DFT results

With PW6B95-D3(BJ)//ωB97X-D3(BJ), we obtain for the gas-phase protolysis SiHCl3 + CH3CH2OH → SiHCl2OCH2CH3 + HCl an enthalpy of reaction at 298 K of -26.1 kJ mol⁻¹.
With r2SCAN, we obtain for a Ga atom (neighbours O at 1.81, 1.87 and 1.91 Å; nearest metal Zn at 3.00 Å; 1.74 Å from the defect) with the most spin in its sphere at an O vacancy (charge +1; the missing O was bonded to 2 Ga and 1 Zn; nearest metals Ga at 1.7 Å, Ga at 1.8 Å, Zn at 2.1 Å, Zn at 3.1 Å and Ga at 3.3 Å) in non-crystalline Ga-Zn oxide of metal composition Ga:Zn = 2:1 (remark: not checked against measurements; a learned potential made the glass; this method's Ga and In couplings were 30 to 70% too small in two measured radicals; the isotropic part lacks core polarization; this form is never the stable one in HSE06) a ⁶⁹Ga Fermi-contact hyperfine constant of 1647 MHz, a smallest-magnitude principal component of the ⁶⁹Ga HFC tensor of 1589 MHz, an intermediate-magnitude ⁶⁹Ga A-tensor principal component of 1591 MHz and a ⁶⁹Ga HFC tensor principal value of greatest magnitude of 1760 MHz.
With PBEsol, we obtain for an atomic F adsorbate on the (111)-oriented surface of cubic aluminum [Fm-3m] (surface: vicinal (332) (unreconstructed), step: B (close-packed, triangular microfacet), terrace width: 13.1 Å, coverage: 1 F/8.5 Å of step, site: mid-terrace fcc hollow, coordination: 3 Al_terrace) a Δz above the unrelaxed top layer of the terrace of 1.21 Å and a d_min(F-Al) of 1.91 Å.
With rev-vdW-DF2, we obtain for an isolated Sn adatom on the 4H SiC(0001) surface in which each top Si atom carries a single H (remark: the same calculation in r2SCAN+rVV10 missed its lab check on barriers) a surface migration energy by the hopping mechanism, easiest direction of 0.119 eV.